DFT results

Compound, Space group, Functional, Remark, Mixing energy relative to Mn₃Fe₅ and Mn₃Co₅ in the Pmm2 structure [meV/atom]
Mn₃Fe₄Co, "Pmm2, No. 25", rev-vdW-DF2, doubtful: it includes the strain energy of another functional's geometry, -0.526